N-terminated ε-TaN(10-11) surface with one N atom 4.8 Å below it replaced by S
functional: RPBE on rescaled rev-vdW-DF2 geometries
remark: the same calculation in rev-vdW-DF2 missed its lab check on pure metals
substitution energy (S taken from gaseous H2S minus H2, N returned to gaseous NH3 minus 3/2 H2): 2.70 eV